We ran r²SCAN ΔSCF on r²SCAN+rVV10 geometries on a surface Al atom (bonded to 3 O, and to Cl of the adsorbate; 0.4 Å above the adsorbate-free surface's top heavy atom; one of 3 alike) beside intact adsorbed TiCl4 on bare α-Al2O3(0001) (coverage 0.73 per nm²) (remark: its lab check passed, but had no case like this; partly dissociated, with a bond stretched by over 18%) and found that its binding energy offset of the aluminum 2p3/2 photoemission peak from the substrate's own peak is 0.36 eV, its initial-state contribution to the substrate-referenced aluminum 2p3/2 binding-energy shift is 0.18 eV and its final-state contribution to the Al 2p3/2 core-level shift relative to the substrate peak is 0.18 eV.
We ran HSE06 ΔSCF on r²SCAN+rVV10 geometries on a surface Al atom (bonded to 3 N, and to F of the adsorbate; 0.2 Å below the adsorbate-free surface's top heavy atom; one of 2 alike) beside intact adsorbed SiF4 on AlN(10$\bar{1}$0) (clean surface) (coverage = 1.08/nm2) (remark: its lab check passed, but had no case like this; at best metastable, as a reacted form is lower) and found that its binding energy offset of the aluminum 2p3/2 photoemission peak from the substrate's own peak is 0.97 eV.